Simulation summary

tetragonal Cs5AuO2Se (P4/mmm)
functional: DFT (LDA)
remark: doubtful
one-third of the trace of the high-frequency dielectric tensor: 3.893
direction-averaged n(0): 1.973

monoclinic HfZrTaN3 (C2/c)
functional: r²SCAN+rVV10
computed energy band gap: 0.00 eV

monoclinic PbZn3S2Se2 (Pm)
functional: rSCAN
remark: doubtful: it includes the strain energy of another functional's geometry
formation energy: -0.73 eV per atom

SnCd2SSe2 (P3m1)
functional: sX-LDA
computed energy band gap: 0.16 eV

GaAl2As2Sb (I-4m2), +0.75% uniaxial strain along [100]
functional: DFT-r2SCAN
c: 17.48 Å
crystallographic density Dx: 4.365 g cm⁻³
mean NN distance: 2.510 Å
minimum first-shell distance around Al: 2.483 Å
longest Al–X distance (X = first-shell neighbor): 2.630 Å
mean ε_trans: -0.179 %

Ag3Cu (Pm-3m)
functional: DFT-HSE06
remark: doubtful
mean Fermi speed: 10.76 10⁵ m/s

rhombohedral Al2B3N5 (R3m), -2.25% (0001) biaxial strain
functional: DD-RSH-CAM
computed direct gap Eg,dir: 5.815 eV

monoclinic Zr8AgAuIn2 (C2/m)
functional: DFT-PBEsol
remark: without LO-TO splitting
highest phonon wavenumber at q = 0 (without LO–TO splitting): 218 cm⁻¹

cubic SrPdF6 (Fm-3m), +2% (001) biaxial strain
functional: HSEsol
computed direct gap Eg,dir: 4.582 eV
energy difference ΔE with respect to the unstrained lattice: 6.381 meV/atom
average in-plane stress (tensile positive): 2.463 GPa

CaPtN (P42/mmc)
functional: r²SCAN-L
computed energy band gap: 0.00 eV

SiSn (I212121)
functional: DFT-PBEsol
computed energy band gap: 0.19 eV

hexagonal Sc2Se (P63mc)
functional: MACE-MPA-0 (machine-learned potential)
formation energy: -1.00 eV per atom

Ta4CN3 (Pm)
functional: rVV10
mean density of states in a window of roughly ±0.2 eV centred on EF: 0.477 states/eV per atom

YInGe2O7 (C2)
functional: DFT-HSE06
computed energy band gap: 4.78 eV

rhombohedral Ga2Al3N5 (R3m), -2.4% (0001) biaxial strain
functional: DFT-PBEsol
energy difference ΔE with respect to the unstrained lattice: 19.57 meV/atom
average in-plane stress (tensile positive): -12.36 GPa

tetragonal Sr2SiO4 (I4/mmm)
functional: DFT-r2SCAN
formation energy: -3.10 eV per atom
measured: Sr2SiO4 (phase not stated): formation enthalpy = -2304.5 kJ/mol (298 K)